DFT results

We ran r²SCAN+D3(BJ) on the point defect Seᵢ× in monoclinic Mo₂Re₂S₇Se in Pm, No. 6 (24 atoms per supercell) (remark: doubtful: the result may have an error that comes from the set-up or the analysis) and found that its largest shift of a host atom is 1.224 Å.
When a neutral H interstitial in SrMgCu2Si2 in P-3m1 (24-atom cell) is calculated with r2SCAN, the largest shift of a host atom is 0.224 Å.
We ran r2SCAN on the point defect Hᵢ× in tetragonal Zn₅S₄Te in I-4, No. 82 (30 atoms per supercell) and found that its largest shift of a host atom is 0.186 Å.
When the point defect Laᵢ× in hexagonal LaPtSb in P6₃mc, No. 186 (24 atoms per supercell) is calculated with PBEsol, the largest shift of a host atom is 0.728 Å.
When the point defect Tlᵢ× in MgTlF₃ fluoroperovskite (40 atoms per supercell) is calculated with r2SCAN, the largest shift of a host atom is 0.646 Å.
When the point defect Heᵢ× in trigonal RbGeO₆I in P312, No. 149 (27 atoms per supercell) is calculated with HSE06, the largest shift of a host atom is 0.036 Å.
When the point defect Teᵢ× in trigonal SrPbTeO₆ in P312, No. 149 (27 atoms per supercell) is calculated with HSE06, the largest shift of a host atom is 1.750 Å.
We ran r2SCAN on a neutral H interstitial in NbVCu2Ge4 in P4mm (32-atom cell) and found that its largest shift of a host atom is 0.144 Å.
We ran r2SCAN on the point defect V_Ga× (site 2 of 5) in monoclinic Ga₅NPAs₃ in Cm, No. 8 (30 atoms per supercell) and found that its largest shift of a host atom is 0.376 Å.
We ran r2SCAN on the point defect Heᵢ× in tetragonal Pd₂AgSn in P4/mmm, No. 123 (32 atoms per supercell) and found that its largest shift of a host atom is 0.242 Å.
When the point defect Liᵢ× in A-type promethium sesquioxide (30 atoms per supercell) is calculated with r2SCAN, the largest shift of a host atom is 0.176 Å.
When a neutral H interstitial in Cd7HgSe7Te in Cm (32-atom cell) is calculated with r2SCAN, the largest shift of a host atom is 1.340 Å.
We ran r2SCAN on the point defect Cᵢ× in tetragonal MgAg₂Sn in P4/mmm, No. 123 (32 atoms per supercell) and found that its largest shift of a host atom is 0.149 Å.
We ran r²SCAN+D3(BJ) on the point defect Teᵢ× in monoclinic Hf₄Se₅Te₃ in Pm, No. 6 (24 atoms per supercell) and found that its largest shift of a host atom is 1.318 Å.
When the point defect Nᵢ× in monoclinic HfPt₇ in C2/m, No. 12 (32 atoms per supercell) is calculated with r2SCAN, the largest shift of a host atom is 0.148 Å.
We ran HSE06 on the point defect Oᵢ× in rhombohedral Li₄RuH₆ in R-3c, No. 167 (44 atoms per supercell) and found that its largest shift of a host atom is 1.158 Å.
When a neutral C interstitial in Ti2CSi in P63/mmc (32-atom cell) is calculated with r2SCAN, the largest shift of a host atom is 0.098 Å.
We ran PBEsol on the point defect Hᵢ× in tetragonal ScMnFe₂C in P4/mmm, No. 123 (40 atoms per supercell) and found that its largest shift of a host atom is 0.107 Å.
When the point defect Agᵢ× in cubic caesium silver iron chloride (40 atoms per supercell) is calculated with r2SCAN (remark: not the ground state), the largest shift of a host atom is 1.387 Å.
We ran r2SCAN on the point defect V_O× (3-fold site) in trigonal LaCrP₂O₈ in P-3, No. 147 (36 atoms per supercell) and found that its largest shift of a host atom is 0.557 Å.
When a neutral Na interstitial in Na2TiF6 in P-31m (27-atom cell) is calculated with r2SCAN, the largest shift of a host atom is 1.844 Å.
We ran r2SCAN on the point defect Cᵢ× in tetragonal MgPd₂Cu in P4/mmm, No. 123 (32 atoms per supercell) and found that its largest shift of a host atom is 0.257 Å.
We ran r2SCAN on the point defect Nᵢ× in tetragonal Hf₂TiGe₂ in P4/mbm, No. 127 (30 atoms per supercell) and found that its largest shift of a host atom is 0.095 Å.
When the point defect Cuᵢ× in rhombohedral Ga₂PbBr₆ in R3, No. 146 (36 atoms per supercell) is calculated with r²SCAN+D3(BJ), the largest shift of a host atom is 0.533 Å.
We ran r2SCAN on the point defect W_Ti× (site 1 of 2) in monoclinic WTi₃O₈ in P2/m, No. 10 (24 atoms per supercell) (remark: doubtful: the cells may differ in a second way, such as a distortion that only some of them made, so their differences needn't come from the stated change) and found that its largest shift of a host atom is 0.180 Å.
We ran r2SCAN on the point defect Fᵢ× in tetragonal MoWO₆ in P4mm, No. 99 (32 atoms per supercell) and found that its largest shift of a host atom is 0.246 Å.
When the point defect Oᵢ× in orthorhombic PbFe₂HfO₆ in Amm2, No. 38 (30 atoms per supercell) is calculated with PBEsol (remark: not the ground state), the largest shift of a host atom is 1.233 Å.
We ran r2SCAN on the point defect Pdᵢ× in hexagonal LaYPd₄Al₂ in P-6m2, No. 187 (32 atoms per supercell) and found that its largest shift of a host atom is 2.898 Å.
When the point defect Ca_Ba× in tetragonal BaCaGa in P4/nmm, No. 129 (24 atoms per supercell) is calculated with r2SCAN, the largest shift of a host atom is 0.154 Å.
When the point defect V_O× (3-fold site) in triclinic NaNiAsO₄ in P-1, No. 2 (42 atoms per supercell) is calculated with HSE06, the largest shift of a host atom is 0.512 Å.
When the point defect Hᵢ× in tetragonal Ba₂Pd₃AgSb₄ in P-4m2, No. 115 (30 atoms per supercell) is calculated with r2SCAN, the largest shift of a host atom is 0.170 Å.
When the point defect Asᵢ× in rhombohedral Ga₆AlAsSb₆ in R3m, No. 160 (42 atoms per supercell) is calculated with PBEsol, the largest shift of a host atom is 1.423 Å.